First-principles data

Compound; Space group; Theory; Density of states within about 0.2 eV of the Fermi energy [states/eV per atom]
CdTiO2Se; P4/mmm; r²SCAN; 0.118